{"compound": "AlF2(ads) → AlF(ads) + F(ads) on Al-terminated Al3Ta(110)", "method": "rev-vdW-DF2", "r(Al···F) of the scissile bond in the transition structure [Å]": 2.39, "imaginary frequency of the transition state (magnitude, rigid slab) [cm⁻¹]": 114, "Q_ads^TS (Bader, net) [e]": -0.75, "zero-point energy correction to the forward activation energy [eV]": -0.03}
{"compound": "elementary step Al(CH3)F2* + * → Al(CH3)F* + F* on Rh(211)", "method": "rev-vdW-DF2", "r(Al···F) of the scissile bond in the transition structure [Å]": 2.53, "imaginary frequency of the transition state (magnitude, rigid slab) [cm⁻¹]": 143, "Q_ads^TS (Bader, net) [e]": 0.01, "zero-point energy correction to the forward activation energy [eV]": -0.04}
{"compound": "the reaction AlHF* → AlH* + F* on Al-terminated Al3Ti(110)", "method": "rev-vdW-DF2", "r(Al···F) of the scissile bond in the transition structure [Å]": 2.68, "imaginary frequency of the transition state (magnitude, rigid slab) [cm⁻¹]": 94, "Q_ads^TS (Bader, net) [e]": -1.03, "zero-point energy correction to the forward activation energy [eV]": -0.03}
{"compound": "loss of F from Al(CH3CH(CH2)CH3)F* to form Al(CH3CH(CH2)CH3)* and F* on the mixed Al/Co termination of CoAl(110)", "method": "rev-vdW-DF2", "r(Al···F) of the scissile bond in the transition structure [Å]": 2.72, "imaginary frequency of the transition state (magnitude, rigid slab) [cm⁻¹]": 119, "Q_ads^TS (Bader, net) [e]": 0.08, "zero-point energy correction to the forward activation energy [eV]": -0.01}
{"compound": "elementary step AlHF* + * → AlH* + F* on W(110)", "method": "rev-vdW-DF2", "r(Al···F) of the scissile bond in the transition structure [Å]": 3.21, "imaginary frequency of the transition state (magnitude, rigid slab) [cm⁻¹]": 58, "Q_ads^TS (Bader, net) [e]": -0.35, "zero-point energy correction to the forward activation energy [eV]": -0.03}
{"compound": "Al(CH3)2F(ads) → Al(CH3)2(ads) + F(ads) on Al-terminated RuAl(100)", "method": "rev-vdW-DF2", "r(Al···F) of the scissile bond in the transition structure [Å]": 3.34, "imaginary frequency of the transition state (magnitude, rigid slab) [cm⁻¹]": 102, "Q_ads^TS (Bader, net) [e]": -0.54, "zero-point energy correction to the forward activation energy [eV]": -0.04}
{"compound": "elementary step Al(CH3)F* + * → Al(CH3)* + F* on Ru(0001)", "method": "rev-vdW-DF2", "r(Al···F) of the scissile bond in the transition structure [Å]": 2.69, "imaginary frequency of the transition state (magnitude, rigid slab) [cm⁻¹]": 138, "Q_ads^TS (Bader, net) [e]": 0.45, "zero-point energy correction to the forward activation energy [eV]": -0.01}
{"compound": "Al–F bond cleavage in Al(CH3CH(CH2)CH3)F* to give Al(CH3CH(CH2)CH3)* + F* on Al-terminated γ-TiAl(110)", "method": "rev-vdW-DF2", "r(Al···F) of the scissile bond in the transition structure [Å]": 3.67, "imaginary frequency of the transition state (magnitude, rigid slab) [cm⁻¹]": 47, "zero-point energy correction to the forward activation energy [eV]": 0.00}